Calculated properties

Formula & Space group & Case & observed & Functional & Calculated bandgap energy [eV] \\
\hline
Sc$_{3}$LaS$_{4}$ & #221 & (001) in-plane biaxial strain of -1.5% & - & hybrid DFT (HSE06) & 0.00 \\
mercury telluride & #154 & (11$\bar{2}$0) biaxial strain, ε$_{∥}$ = +2%, ε$_{⊥}$ = 0 & unstrained HgTe (zincblende, F-43m): band gap 0.0 eV (298 K, zero-gap, direct) & hybrid DFT (HSE06) & 1.54 \\
hafnon (hafnium silicate) & - & - & HfSiO4 (amorphous): band gap 6.0 eV & hybrid DFT (HSE06) & 7.16 \\
CaClI & #156 & - & - & r2SCANh & 5.00 \\
ordered MgS$_{0.5}$Se$_{0.5}$ & #115 & (100) in-plane biaxial strain of +1.5% & - & hybrid DFT (HSE06) & 3.67 \\
RbGeSbBr$_{6}$ & #149 & +1% uniaxial deformation along [0001] & - & hybrid DFT (HSE06) & 3.43 \\
Pb3W2N6 & I4/mmm & - & - & OFR2 & 0.00 \\
Mo$_{5}$Ta$_{3}$ & #115 & - & - & MS0 & 0.00 \\